First-principles data

Q: What does r2SCAN meta-GGA give for the fault with slip vector ½ × 1/6[11-2] on (111) in a random fcc Al0.917Zn0.083 alloy (unsegregated) (remark: rough)?
A: The dilation normal to the fault plane is 0.12 angstrom.

Task: estimate the r2SCAN meta-GGA result for an intrinsic stacking fault (ISF) on the (111) plane of random zincblende ZnSe0.5Te0.5 (unsegregated).
Answer: dilation normal to the fault plane 0.028 angstrom

Q: What does r2SCAN meta-GGA give for the intrinsic stacking fault on (111) in a random fcc Au0.917In0.083 alloy (without segregation) (remark: rough)?
A: The dilation normal to the fault plane is 0.05 angstrom.

Task: estimate the r2SCAN meta-GGA result for the I1 stacking fault on (0001) in SiC (silicon carbide) in P6_3mc.
Answer: expansion normal to the fault plane -0.009 angstrom and change in electron potential energy across the fault in the direction of the cation face -0.127 eV

Q: What does r2SCAN meta-GGA give for the midpoint of the slip by 1/3[1-100] on (0001) in Ti in P63/mmc (in a short supercell) (remark: rough)?
A: The expansion normal to the fault plane is 0.08 angstrom.

Task: estimate the r2SCAN meta-GGA result for the coherent (111) twin boundary in AlAs (aluminum arsenide) in F-43m (rotation twin, 2% biaxial tensile strain in the plane).
Answer: expansion normal to the fault plane 0.015 angstrom and change in electron potential energy across the fault in the direction of the cation face 0.034 eV

Q: What does r2SCAN meta-GGA give for the twin lamella three spacings thick on (111) in InSb in F-43m (both faces together)?
A: The expansion normal to the fault plane is 0.017 angstrom and the change in electron potential energy across the fault in the direction of the cation face is 0.000 eV.

Task: estimate the r2SCAN meta-GGA result for the halfway point of the 1/2[1-11](110) slip path in a random bcc W0.917Si0.083 alloy (unsegregated) (remark: rough).
Answer: dilation normal to the fault plane 0.16 angstrom